When a sheet of ZnAl2S4 is calculated with HSE06@PBE, the electron affinity (EA) is 3.2 eV.
When a 2D sheet of GeBi₂Se₂Te₂ (-1% uniaxial strain in its plane, at right angles to a shortest lattice vector) is calculated with optB88-vdW (remark: doubtful), the electron affinity (EA) is 4.6 eV.
We ran LAK on a 2D sheet of VBr₃ and found that its electron affinity (EA) is 5.7 eV.
We ran DFT (PBE) on a sheet of GeSSe (remark: doubtful) and found that its electron affinity (EA) is 5.8 eV.
We ran DFT (PBE) on a sheet of Sn2PtS2Se4 (+0.8% biaxial strain in its plane) and found that its electron affinity (EA) is 4.9 eV.
When a 2D sheet of PbFI (-1.5% biaxial strain in its plane) is calculated with r2SCAN meta-GGA, the electron affinity (EA) is 4.0 eV.
When a 2D sheet of ScSbSe₂Te is calculated with HSE06 hybrid DFT (remark: doubtful), the electron affinity (EA) is 4.1 eV.
When a 2D sheet of NaSbBr₄ is calculated with DFT (PBEsol), the electron affinity (EA) is 4.7 eV.